Simulation summary

When Zn2Pd3PtSi4 (zinc palladium platinum silicide) in C2, no. 5 is calculated with r²SCAN+SOC, the formation enthalpy is -0.40 eV per atom.